With r2SCAN+rVV10, we obtain for hcp elemental chromium a near-Fermi-level density of states (DOS, window half-width ≈ 0.2 eV) of 1.244 states/eV per atom, an avg. Fermi velocity vF of 3.666 10⁵ m/s and an energy relative to bcc of 471.9 meV atom⁻¹. With vdW-DF-cx, we obtain for tetragonal BaRuO4 (I41/amd, #141) a maximum atom-resolved spin moment of 0.963 μ_B. With HSE06+D3, we obtain for monoclinic C2H6Hg2O6S2 (C2/c, #15) (at 6 GPa) a computed minimum direct band gap of 4.221 eV and a hole effective mass (harmonic mean over directions) of 1.635 m₀. With LDA, we obtain for N (C2/c) (at 6 GPa) an average electron effective mass of 1.45 m₀. Calculations on tetragonal IrPd2 (I4/mmm, #139) (at 8 GPa) with HSE06 yield a near-Fermi-level density of states (DOS, window half-width ≈ 0.2 eV) of 1.069 states/eV per atom and an avg. Fermi velocity vF of 5.271 10⁵ m/s. With MS1, we obtain for Ca3ScNSb2 (Immm) a volume per atom of 24.8 Å³/atom. Calculations on trigonal WCrSi4C6 (P3m1, #156) (+1.6% (0001) biaxial strain) with PBEsol+DMFT yield a largest lasting magnetic moment of any d shell in the paramagnetic regime of 1.715 μ_B and a largest equal-time local magnetic moment of any d shell of 2.390 μ_B. With r²SCAN, we obtain for orthorhombic InGe2Te3 (Immm, #71) a distance from Ge to its farthest first-shell neighbor of 3.053 angstrom.